Calculations on MgCd2HgTe4 in P-42m (at 2 GPa) with DFT-HSE06 yield a volume of 33.4 Å³ per atom.
Calculations on Mn2CoIn in No. 216 (-1% (111) biaxial strain) with DFT-r2SCAN (remark: not the ground state; without LO-TO splitting) yield a highest zone-center phonon of 257 cm⁻¹.
Calculations on TaMo2 in No. 63 with DFT-r2SCAN yield a density of 12.64 g/cm³, a mean distance to the nearest neighbour of 2.745 Å, a lattice constant a of 4.509 Å, a lattice constant b of 13.59 Å, a lattice constant c of 3.195 Å and a mean distance from the Ta site to its 8 nearest neighbours of 2.785 Å.
Calculations on GaBP2 in No. 115 (-0.8% uniaxial deformation along [100]) with GW (G0W0@HSE06) yield a theoretical band gap of 1.42 eV.
Calculations on AlB2-type BaGa2 with DFT-r2SCAN yield a phonon-limited resistivity at 300 K of 82.7 μΩ cm.
With PET-OMat-S (machine-learned potential), we obtain for Li5Ag3 in No. 65 (remark: doubtful: it relaxed to a cell whose proportions differ from the given one's by over 8%) a lowest optical phonon at the zone centre (negative if imaginary) of 41.95 cm⁻¹.
Calculations on Ti2Nb2Ru in No. 166 with DFT-PBEsol yield a volume of 16.0 Å³ per atom.
Calculations on ZrRhPdAu in No. 47 with rev-vdW-DF2 yield a volume of 16.4 Å³ per atom.